DFT results

Formula, Space group, Method, Volume [Å³ per atom]
Hf₂PtH₂, I4/mmm, OFR2, 12
Ce₄Mn₄SiGe₃, I4mm, r2SCAN, 19